First-principles data

Compound	Space group	Functional	Lowest zone-center optical phonon frequency (negative if imaginary) [cm⁻¹]
Pd4P	I41/a	GGA-PBEsol	81.46
MgVCo₂	P4/mmm	GGA-PBEsol	161.3
PtCu₂Al	C2/m	PET-OMat-S (machine-learned potential)	43.02
Pd₂Bi	P6̄2m	GGA-PBEsol	30.29
Si₃CSn₂	Cm	PET-OMAD-S (machine-learned potential)	84.91
RuPtAl4	R-3m	PET-OMAD-S (machine-learned potential)	82.97
NbNi	P4/mmm	PET-OMat-S (machine-learned potential)	177.9
Fe₄CoPt₃	I4/mmm	GGA-PBEsol	86.24